Calculated properties

RPBE run on Mo diffusion along the Σ5(310)[001] STGB in fcc Rh (remark: the same calculation in r2SCAN missed its lab check) finished: energy of the substitutional Mo above the most stable state of Mo there = 0.00 eV, energy of the Mo interstitial or interstitialcy above the most stable state of Mo there = 1.07 eV